According to r2SCAN+rVV10 with HSE06 band edges, Ge$_{\mathrm{Sb}}$ in monoclinic KSb (P2$_1$/c, #14) (4e site at (0.32, 0.6, 0.29), most favorable growth conditions for the defect) has a formation energy with Fermi level at valence band top (charge +1) of 0.38 eV, a formation energy with Fermi level at valence band top (charge 0) of 0.50 eV and a formation energy with Fermi level at valence band top (charge -1) of 1.30 eV.